Computed values

1. amorphous InGaZnO_x (In/Ga/Zn molar ratio 4/1/1), In atom (with a share of the trapped electrons; neighbours O at 2.12, 2.16, 2.22 and 2.35 Å; nearest metal In at 2.86 Å; 1.89 Å from the defect) at an O vacancy (charge 0; the missing O was bonded to 3 In; nearest metals In at 1.5 Å, In at 1.9 Å, In at 2.9 Å, In at 3.5 Å and In at 3.7 Å): HSE06 ΔSCF on r²SCAN geometries (remark: not checked against measurements; a learned potential made the glass; the structure isn't a minimum in HSE06) core-level In 3d binding-energy shift (relative to its element's mean in the defect-free film) -0.21 eV
2. amorphous InGaZnO_x (In/Ga/Zn molar ratio 4/2/3), metal atom (of those within 4 Å) whose 1s level changes most at an O vacancy (charge +2): r²SCAN ΔSCF (remark: not checked against measurements; a learned potential made the glass; without the cell's charged background, about 0.2 eV higher per unit of positive charge; some sites include a lasting rearrangement of the glass) core-level In 3d binding-energy shift (relative to its element's mean in the defect-free film, mean over 8 sites where that is In) 0.54 eV, core-level In 3d binding-energy shift (relative to its element's mean in the defect-free film, lowest of 8 sites where that is In) 0.36 eV, core-level In 3d binding-energy shift (relative to its element's mean in the defect-free film, highest of 8 sites where that is In) 0.69 eV, core-level In 3d binding-energy shift (relative to its element's mean in the defect-free film, mean over the 3 sites where it's bonded to 4 O) 0.62 eV, core-level In 3d binding-energy shift (relative to its element's mean in the defect-free film, mean over the 5 sites where it's bonded to 5 O) 0.49 eV
3. low-density a-InGaZnO4 model with ρ = 4.75 g·cm⁻³, In atom (with a share of the trapped electrons; neighbours O at 2.09, 2.15 and 2.18 Å; nearest metal Zn at 2.79 Å; 1.62 Å from the defect) at an O vacancy (charge 0; the missing O was bonded to 1 In, 1 Ga and 1 Zn; nearest metals In at 1.6 Å, Ga at 1.7 Å, Zn at 1.8 Å, In at 3.7 Å and Zn at 4.0 Å): HSE06 ΔSCF on r²SCAN geometries (remark: not checked against measurements; a learned potential made the glass) core-level In 3d binding-energy shift (relative to its element's mean in the defect-free film) 0.15 eV
4. amorphous In-Ga-Zn oxide (In:Ga:Zn = 3:1:1), In atom (with a share of the trapped electrons; neighbours O at 2.10, 2.16, 2.16, 2.18 and 2.52 Å; nearest metal Ga at 3.19 Å; 2.14 Å from the defect) at an O vacancy (charge 0; the missing O was bonded to 3 In and 1 Ga; nearest metals In at 2.1 Å, In at 2.1 Å, Ga at 2.2 Å, In at 2.4 Å and In at 2.6 Å): LAK ΔSCF on r²SCAN geometries (remark: not checked against measurements; a learned potential made the glass; it may ionize in a larger cell) core-level In 3d binding-energy shift (relative to its element's mean in the defect-free film) -0.46 eV
5. amorphous InGaZnO_x (In/Ga/Zn molar ratio 2/2/1), In atom (with a share of the trapped electrons; neighbours O at 2.10, 2.33, 2.44 and 2.46 Å; nearest metal Zn at 2.66 Å; 3.22 Å from the defect) at interstitial H (charge -1; as a hydroxyl; nearest metals In at 2.5 Å, Zn at 2.5 Å, In at 2.9 Å, Zn at 3.0 Å and In at 3.2 Å): HSE06 ΔSCF on r²SCAN geometries (remark: not checked against measurements; a learned potential made the glass; metals trap two of the electrons, and in HSE06 such forms are almost never as stable as charge +1; includes a lasting rearrangement of the glass; without the cell's charged background, about 0.2 eV higher per unit of positive charge) core-level In 3d binding-energy shift (relative to its element's mean in the defect-free film) -0.53 eV
6. amorphous In-Ga-Zn oxide (In:Ga:Zn = 1:3:2), In atom (with a share of the trapped electrons; neighbours O at 2.20, 2.27 and 2.35 Å; nearest metal Zn at 2.88 Å; 3.05 Å from the defect) at interstitial H (charge -1; as a hydroxyl; nearest metals Ga at 2.4 Å, Zn at 2.5 Å, In at 3.1 Å, Ga at 3.4 Å and Zn at 3.7 Å): HSE06 ΔSCF on r²SCAN geometries (remark: not checked against measurements; a learned potential made the glass; it may ionize in a larger cell; metals trap two of the electrons, and in HSE06 such forms are almost never as stable as charge +1; without the cell's charged background, about 0.2 eV higher per unit of positive charge) core-level In 3d binding-energy shift (relative to its element's mean in the defect-free film) -1.05 eV
7. amorphous InGaZnO_x (In/Ga/Zn molar ratio 1/1/2), In atom (neighbours O at 2.06, 2.09, 2.20, 2.21, 2.28 and 2.29 Å; nearest metal Ga at 2.90 Å), melt-quench model no. 4, without defects: HSE06 ΔSCF on r²SCAN geometries (remark: not checked against measurements; a learned potential made the glass) core-level In 3d binding-energy shift (relative to its element's mean in the defect-free film) -0.18 eV
8. indium zinc oxide (amorphous, 1 In per 3 Zn), In atom (with a share of the trapped electrons; neighbours O at 2.20, 2.28, 2.29 and 2.31 Å; nearest metal Zn at 2.73 Å; 1.7 Å from the defect) at an O vacancy holding one H (charge -1; as H on metal; the missing O was bonded to 3 In and 1 Zn; nearest metals In at 1.7 Å, Zn at 2.0 Å, Zn at 2.2 Å, Zn at 2.7 Å and Zn at 3.0 Å): LAK ΔSCF on r²SCAN geometries (remark: not checked against measurements; a learned potential made the glass; it may ionize in a larger cell; metals trap two of the electrons, and in HSE06 such forms are almost never as stable as charge +1; without the cell's charged background, about 0.2 eV higher per unit of positive charge) core-level In 3d binding-energy shift (relative to its element's mean in the defect-free film) -0.34 eV
9. amorphous InGaZnO_x (In/Ga/Zn molar ratio 2/1/1), metal with a share of the trapped electrons at interstitial H (charge -1; with two electrons trapped on metals): r²SCAN ΔSCF (remark: not checked against measurements; a learned potential made the glass; without the cell's charged background, about 0.2 eV higher per unit of positive charge; most sites may ionize in a larger cell; some sites aren't minima in HSE06; most sites include a lasting rearrangement of the glass; most sites are probably less stable than at charge +1) core-level In 3d binding-energy shift (relative to its element's mean in the defect-free film, mean over 36 sites where that is In) -0.35 eV, core-level In 3d binding-energy shift (relative to its element's mean in the defect-free film, lowest of 36 sites where that is In) -0.96 eV, core-level In 3d binding-energy shift (relative to its element's mean in the defect-free film, highest of 36 sites where that is In) 0.18 eV, core-level In 3d binding-energy shift (relative to its element's mean in the defect-free film, mean over the 9 sites where it's bonded to 3 O) -0.30 eV, core-level In 3d binding-energy shift (relative to its element's mean in the defect-free film, mean over the 20 sites where it's bonded to 4 O) -0.34 eV, core-level In 3d binding-energy shift (relative to its element's mean in the defect-free film, mean over the 7 sites where it's bonded to 5 O) -0.46 eV
10. amorphous InGaZnO_x (In/Ga/Zn molar ratio 10/1/1), metal with a share of the trapped electrons at an O vacancy (charge 0): r²SCAN ΔSCF (remark: not checked against measurements; a learned potential made the glass; most sites may ionize in a larger cell; some sites include a lasting rearrangement of the glass) core-level In 3d binding-energy shift (relative to its element's mean in the defect-free film, mean over 27 sites where that is In) -0.31 eV, core-level In 3d binding-energy shift (relative to its element's mean in the defect-free film, lowest of 27 sites where that is In) -0.82 eV, core-level In 3d binding-energy shift (relative to its element's mean in the defect-free film, highest of 27 sites where that is In) 0.18 eV, scatter (1σ) of the core-level In 3d binding-energy shift (over 27 sites where that is In) 0.24 eV, core-level In 3d binding-energy shift (relative to its element's mean in the defect-free film, mean over the 3 sites where it's bonded to 3 O) -0.07 eV, core-level In 3d binding-energy shift (relative to its element's mean in the defect-free film, mean over the 15 sites where it's bonded to 4 O) -0.37 eV
11. amorphous In-Zn oxide (In:Zn = 2:1), In atom (neighbours O at 2.05, 2.08, 2.16, 2.17 and 2.28 Å; nearest metal Zn at 3.07 Å; 2.37 Å from the defect) at interstitial H (charge +1; as a hydroxyl; nearest metals In at 2.4 Å, In at 2.7 Å, In at 2.8 Å, In at 2.9 Å and In at 3.3 Å): HSE06 ΔSCF on r²SCAN geometries (remark: not checked against measurements; a learned potential made the glass; without the cell's charged background, about 0.2 eV higher per unit of positive charge) core-level In 3d binding-energy shift (relative to its element's mean in the defect-free film) 0.22 eV
12. amorphous In2O3, In atom (with a share of the trapped electrons; neighbours O at 2.07, 2.18, 2.21 and 2.30 Å; nearest metal In at 2.97 Å; 4.66 Å from the defect) at interstitial H (charge -1; as a hydroxyl; nearest metals In at 2.4 Å, In at 2.5 Å, In at 2.6 Å, In at 2.8 Å and In at 3.1 Å): r²SCAN ΔSCF (remark: not checked against measurements; a learned potential made the glass; the structure isn't a minimum in HSE06; metals trap two of the electrons, and in HSE06 such forms are almost never as stable as charge +1; includes a lasting rearrangement of the glass; without the cell's charged background, about 0.2 eV higher per unit of positive charge) core-level In 3d binding-energy shift (relative to its element's mean in the defect-free film) -0.09 eV